Simulation summary

[r2SCAN+D3(BJ)] C8H10N2O3 (Cc, monoclinic), under 2 GPa: lowest zone-center optical phonon frequency (negative if imaginary) = 65.86 cm⁻¹
[r2SCAN] Cu2Ge3 (P63/mmc, hexagonal): lowest zone-center optical phonon frequency (negative if imaginary) = 47.73 cm⁻¹
[PET-OMAD-S (machine-learned potential)] HgBe3S4 (P-43m, cubic): lowest zone-center optical phonon frequency (negative if imaginary) = 87.28 cm⁻¹
[N12] MgNbFeAl (F-43m): lowest zone-center optical phonon frequency (negative if imaginary) = 207.1 cm⁻¹, double refraction (ne − no) = 0.000
[rVV10] GaFeMnV (F-43m, cubic): lowest zone-center optical phonon frequency (negative if imaginary) = 207.4 cm⁻¹
[SevenNet-l3i5 (machine-learned potential)] half-Heusler NiTiGe: lowest zone-center optical phonon frequency (negative if imaginary) = 234.1 cm⁻¹
[PBEsol] CdAg2Cl4 (C2/m, monoclinic): lowest zone-center optical phonon frequency (negative if imaginary) = 27.63 cm⁻¹
[SevenNet-l3i5 (machine-learned potential)] Hg2Cd2STe3 (R3m, rhombohedral): lowest zone-center optical phonon frequency (negative if imaginary) = 18.21 cm⁻¹
[PET-MAD-S 1.6 (machine-learned potential)] MoZr2Mg (P4/mmm, tetragonal): lowest zone-center optical phonon frequency (negative if imaginary) = 94.79 cm⁻¹
[PET-MAD-S 1.6 (machine-learned potential)] MoTiCN (R3m, rhombohedral): lowest zone-center optical phonon frequency (negative if imaginary) = 155.1 cm⁻¹
[PBEsol] Mo2AgAlO8 (P-3m1, trigonal): lowest zone-center optical phonon frequency (negative if imaginary) = -64.37 cm⁻¹, average ε∞ = 3.828, direction-averaged n(0) = 1.957, double refraction (ne − no) = -0.141
[PBEsol] CuInSbSe4 (Imma): lowest zone-center optical phonon frequency (negative if imaginary) = 28.71 cm⁻¹